First-principles data

Q: What does DFT-r2SCAN give for Y3AuO (space group Cmcm)?
A: The spectral width of the hyperbolic region is 0.00 eV, the C*_ab is 10, the lightness index L* is 76, the CIELAB red–green component is -1, the yellowness (b*) is 10 and the smallest eigenvalue of the plasma frequency tensor is 1.34 eV.

Task: estimate the r²SCAN+rVV10 result for Bi7Te (space group P-3m1, trigonal).
Answer: spectral width of the hyperbolic region 0.00 eV, C*_ab 3, lightness index L* 90, CIELAB red–green component -1, yellowness (b*) -2 and smallest eigenvalue of the plasma frequency tensor 1.20 eV

Task: estimate the DFT-r2SCAN result for Ca8Mg2NiPt (space group P422).
Answer: spectral width of the hyperbolic region 0.00 eV, C*_ab 8, lightness index L* 86, CIELAB red–green component 1, yellowness (b*) 8 and smallest eigenvalue of the plasma frequency tensor 3.67 eV

Q: What does DFT-r2SCAN give for Mn2Cu4Ga9 (space group P-3m1)?
A: The spectral width of the hyperbolic region is 0.00 eV, the C*_ab is 3, the lightness index L* is 83, the CIELAB red–green component is -2, the yellowness (b*) is 2 and the smallest eigenvalue of the plasma frequency tensor is 3.02 eV.

Q: What does DFT-r2SCAN give for IrRh2 (space group P6_3/mmc, hexagonal)?
A: The spectral width of the hyperbolic region is 0.00 eV, the C*_ab is 4, the lightness index L* is 91, the CIELAB red–green component is -1, the yellowness (b*) is 4 and the smallest eigenvalue of the plasma frequency tensor is 7.72 eV.

Task: estimate the r²SCAN+rVV10 result for BiTe (space group R3m).
Answer: spectral width of the hyperbolic region 0.00 eV, C*_ab 1, lightness index L* 86, CIELAB red–green component 0.00, yellowness (b*) -1 and smallest eigenvalue of the plasma frequency tensor 1.44 eV

Task: estimate the DFT-r2SCAN result for K4ORb2 (space group P-6m2, hexagonal).
Answer: spectral width of the hyperbolic region 0.00 eV, C*_ab 20, lightness index L* 79, CIELAB red–green component -1, yellowness (b*) 20 and smallest eigenvalue of the plasma frequency tensor 1.86 eV

Task: estimate the r²SCAN+rVV10 result for gallium bismuthide (space group P4/nmm, tetragonal).
Answer: spectral width of the hyperbolic region 0.29 eV, C*_ab 2, lightness index L* 89, CIELAB red–green component -2, yellowness (b*) 2 and smallest eigenvalue of the plasma frequency tensor 3.79 eV